Ca2AlBiO6 in No. 146
functional: SCAN+rVV10
remark: doubtful
theoretical energy band gap: 2.1 eV

Mn2MoN in No. 160, +2% biaxial strain in the (11-20) plane
functional: GGA-PBEsol
magnetic moment: 0.4 μ_B/atom

RaAs2O6 in No. 162
functional: LAK
average volume per atom: 14 Å³/atom

LiPO2 in No. 11
functional: rev-vdW-DF2
remark: doubtful
direction-averaged hole mass mh (harmonic mean): 1.640 mₑ

ScFe5 in No. 191
functional: GGA-PBEsol
magnetic moment: 1.4 μ_B/atom

Rb4HClBr2 in P2/m
functional: PET-OMAD-S (machine-learned potential)
min. optical phonon freq. at Γ (imag. as negative): 33.62 cm^-1

FePt6Pd in No. 123
functional: EAM (force field)
elastic stiffness constant C44: 89.77 GPa
Poisson's ratio (Voigt–Reuss–Hill average): 0.384
vL (polycrystal): 4.413 km s⁻¹
speed of sound (shear waves, polycrystal): 1.915 km s⁻¹
Debye temperature from elastic constants: 264.7 K

UFe2P2 in P4/nmm, +1.5% biaxial strain in the (001) plane
functional: optB86b-vdW
density of states within about 0.2 eV of the Fermi energy: 1.057 states/eV per atom
spin polarization P close to the Fermi level: 45.77 %
largest atomic spin magnetic moment: 0.443 μB